{"formula": "ordered NbAs0.5P0.5", "sg": "C2", "case": "Bi on the P site (BiP) (site 2 of 2), 1 of 9 replaced", "xc": "r2SCAN", "lattice constant a [Å]": 4.854, "lattice constant b [Å]": 11.65, "lattice constant c [Å]": 7.677, "mean distance from the doped site to its 6 nearest neighbours [Å]": 2.742, "change in volume per atom [%]": 2.195}
{"formula": "Au3CuIn2Sn6", "sg": "P-3m1", "xc": "PBEsol", "remark": "without LO-TO splitting", "highest zone-center phonon [cm-1]": 156}